Computed values

crystal; space group; case; expt.; method; remark; result
CdGeCl6; -; two-dimensional structure; -; DFT (PBEsol); -; average electron effective mass 4.35 m_0
Al2CTe; R3m; (11-20) surface, 16.3 Å film; -; DFT (PBEsol); -; "avg. NN distance rNN 2.104 Å; distance between the top and bottom atomic planes of the slab 17.17 Å; separation of the closest pair of atoms 1.871 Å"
ordered Hf0.5Ti0.5Si (100); Pmn2_1, #31; 5.6 Å film; -; AM05; doubtful: it includes the strain energy of another functional's geometry; surface energy γ 2.07 J/m^2
ordered Hf0.25Zr0.75O2 (001); Immm, #71; 3.5 Å film; -; DFT (PBE); -; "avg. NN distance rNN 2.060 Å; distance between the top and bottom atomic planes of the slab 2.568 Å; separation of the closest pair of atoms 2.048 Å"
ordered Hf0.25Ti0.75O2; Cm, #8; N-on-O substitution (site 1 of 8), 1 in 24; -; MACE-MPA-0 (machine-learned potential); -; substitution energy E_sub 4.28 eV
FeCoNi; I4mm, #107; -; -; BLYP; doubtful: it includes the strain energy of another functional's geometry; formation enthalpy 0.04 eV/atom
gamma-TiCu; -; neutral missing Ti atom, 32-atom cell, Ti-rich; -; DFT (PBEsol); doubtful: it includes the strain energy of another functional's geometry; formation energy 3.51 eV
Sn4As3; R-3m, #166; -; a = 4.09, c = 36.06 Å (laitakarite type); DFT (r2SCAN); -; "unit-cell parameter a 4.110 Å; lattice constant c 36.42 Å"
perovskite potassium metatantalate; -; N-on-O substitution, 4.17% N; -; DFT (r2SCAN); -; "unit-cell parameter a 3.998 Å; doped-site bond distance d_avg, averaged over the 2 nearest neighbours 2.024 Å; per-atom volume change ΔV/V0 0.605 %"
TiSSe; P3m1, #156; two-dimensional structure, 1 layer; -; DFT (LDA); -; cleavage energy Ecl 0.37 J/m^2
chalcopyrite CGSe (110); -; 6.0 Å film; CuGaSe2 (I-42d): electron affinity 4 eV; DFT (PBE); -; EA 4.55 eV
scandium oxysulphide; P6_3/mmc, #194; neutral missing Sc atom, 30-atom cell; -; DFT (r2SCAN); doubtful; total spin magnetic moment of the cell 0.941 Bohr magnetons